DFT results

[r2SCAN] ScGe₂SbSe₅ [Cm]: volume = 25.4 Å³/atom
[PET-MAD-S 1.6 (machine-learned potential)] B₄N₂PAs [P3m1], under +2.25% shear between [112̄0] and [0001]: energy relative to the unstrained cell = 1.864 meV/atom, shear stress = 3.060 GPa
[r²SCAN+SOC] YAu₅ [P6/mmm]: density of states within about 0.2 eV of the Fermi level = 0.399 states/eV per atom
[PET-OMat-S+D3(BJ) (machine-learned potential)] As₂S₃ [Pnma]: lowest optical phonon at the zone centre (negative if imaginary) = 15.43 cm⁻¹